According to DFT-PBE, LaRu2Ge2 (I4/mmm) has an average volume per atom of 19 Å^3/atom. According to DFT-PBEsol, HfNiGeSi (Pm, #6) (+2.4% biaxial strain in the (001) plane, other dimensions held) has a DOS near E$_{F}$ (about ±0.2 eV) of 0.547 states/eV per atom and an average in-plane normal stress (+ tensile, − compressive) of 6.199 GPa.